Calculated properties

Crystal	Case	Theory	Distance from the Ca atom to its nearest neighbour, As (charge 0) [Å]	Displacement of the Ca atom from the lattice site (charge 0) [Å]	Distance from the Ca atom to its nearest neighbour, As (charge -1) [Å]	Displacement of the Ca atom from the lattice site (charge -1) [Å]
luzonite-type Ga0.75Al0.25As	Ca_Al, an ordered alloy	DFT-r2SCAN	2.76	0.38	2.73	0.04